Computed values

Calculations on LaAuSn [F-43m] with PBE yield a magnetic moment of 0.0 Bohr magnetons per atom. With r2SCAN, we obtain for CaPtH6 (calcium platinum hydride) [F-43m, #216] a theoretical band gap of 3.6 eV.